At the hybrid DFT (HSE06) level, Al2S2Se2Zn (space group P-4) shows a calculated band gap of 3.60 eV.
At the WC level, Rb2AuBi (space group Cmcm) shows a mean atomic volume of 37.4 Å3/atom.
At the DFT (LDA) level, GaN4 (space group C2/m) (remark: doubtful: it includes the strain energy of another functional's geometry) shows a heat of formation of 0.15 eV/atom.
At the PBEsol+D3 level, CaMgSb (space group I4/mmm) shows a N(E) within ~0.2 eV of EF of 0.255 states/eV per atom.
According to DFT (PBEsol), Nb2V2Cr6CoNi (space group P2/m) has a N(E) within ~0.4 eV of EF of 1.300 states/eV per atom.
At the HSE12 level, Au6Bi3SbSn2 (space group Amm2) ([001] axis strained uniaxially by -0.8%) shows a N(E) within ~0.4 eV of EF of 0.365 states/eV per atom.
At the DFT (r2SCAN) level, Cd7HgS7Se (space group R3m) shows a mean atomic volume of 26.0 Å3/atom.
At the DFT (r2SCAN) level, NPtTi2V (space group P4/mmm) shows a mean atomic volume of 13.1 Å3/atom.
According to DFT (PBEsol), Co2Ga2Sn (space group P-3m1) has a softest optical mode frequency at q = 0 (negative if unstable) of 116.3 cm-1.
At the DFT (r2SCAN) level, Ca2CoNi3 (space group C2/m) ([010] axis strained uniaxially by +2.4%) shows a magnetic moment of 0.00 Bohr magnetons per atom.
According to DFT (r2SCAN), GeSeSnTe (space group R3m) (under biaxial strain of -1% in the (10-10) plane) has a mean atomic volume of 27.8 Å3/atom.
According to DFT (r2SCAN), AsGa4NP2 (space group Cm) ([001] axis strained uniaxially by -1.5%) has an a of 12.35 angstrom, a length of lattice vector b of 3.754 angstrom, a unit-cell parameter c of 6.370 angstrom, a calculated density of 4.921 g/cm³, a mean nearest-neighbor separation of 2.170 angstrom and a shortest center-to-vertex distance in the N coordination polyhedron of 1.974 angstrom.